Simulation summary

1. silanol-terminated alpha-cristobalite SiO<sub>2</sub> (101) surface, 4.9 OH nm⁻², all single silanols, etch step (*O)3Si(OH) + HF(g) + HF(g) → (*O)3SiF + HF(g) + H2O(g) (HF replacing OH, with a second HF as the proton's relay), cell area 1.63 nm²: r2SCAN+rVV10 length of the newly formed Si-F bond in the product 1.57 angstrom
2. Si(100)-(2×1) passivated with one Cl per dimer atom (two per dimer), etch step (*Si)2(*SiCl)Si• + SF4(g) → (*Si)2(*SiCl)SiF + SF3(g) (the dangling bond taking F from SF4), cell area 1.18 nm²: r2SCAN+rVV10 length of the newly formed Si-F bond in the product 1.60 angstrom